Computed values

Compound  Space group  Case  Theory  EA [eV]  experiment
tetragonal InTe  I4/mcm  (100) surface, 12.9 Å film  HSEsol  4.64  -
InGaPSb  R3m  (11-20) surface, 4.3 Å film  PBE+D3  3.70  -
ordered Sc₀.₅Al₀.₅N(112̄0) surface  P3m1, no. 156  10.0-Å-thick slab  DFT-HSE06  1.77  -
ordered Cd₀.₂Zn₀.₈Se(112̄0) surface  R3m, no. 160  6.2-Å-thick slab  rev-vdW-DF2  4.17  -
ordered Ga₀.₅Al₀.₅P(112̄0) surface  P3m1, no. 156  7.7-Å-thick slab  optB88-vdW  3.92  -
NbTaMgO₆(001) surface  P4̄2₁m, no. 113  9.2-Å-thick slab  DFT-PBEsol  5.79  -
trigonal tellurium(0001) surface  -  6.0-Å-thick slab  DFT-PBE  4.78  Te (P3121): electron affinity 4.6 eV
AgSc₂NaO₄(010) surface  C2/m, no. 12  6.4-Å-thick slab  DFT-PBEsol  2.04  -
ordered AlP₀.₂As₀.₆Sb₀.₂(010) surface  Imm2, no. 44  6.1-Å-thick slab  DFT-HSE06  4.91  -
CdSiNSb(112̄0) surface  P3m1, no. 156  7.8-Å-thick slab  DFT-PBE  3.83  -
ordered Sn₀.₅Ge₀.₅Te(010) surface  Cm, no. 8  10.7-Å-thick slab  HSE06@PBE  3.99  -
cadmium chloride(001) surface  Pnnm, no. 58  5.8-Å-thick slab  rSCAN  4.61  -
LaVN2F2  Imma  (110) surface, 5.3 Å film  PW91  3.60  -
SnSi2C3  Imm2  (100) surface, 9.7 Å film  HSE06@PBE  4.60  -
silver perrhenate scheelite(001) surface  -  8.7-Å-thick slab  DFT-r2SCAN  4.97  -
β-silicon nitride(0001) surface  -  5.9-Å-thick slab  DFT (LDA)  4.05  Si3N4 (amorphous): electron affinity 2 eV